Calculated properties

r²SCAN+rVV10 predicts that epsilon-W₂C has a DOS near E_F (about ±0.4 eV) of 0.524 states/eV per atom. LDA predicts that rhenium on the manganese site (ReMn) in MnScGe (space group P4/nmm, #129) (1 in 8) has a DOS near E_F (about ±0.4 eV) of 0.874 states/eV per atom, a degree of spin polarisation around E_F of -5.50 %, a net spin magnetization integrated over the cell of 13.41 Bohr magnetons and a maximum atom-resolved spin moment of 2.029 Bohr magnetons.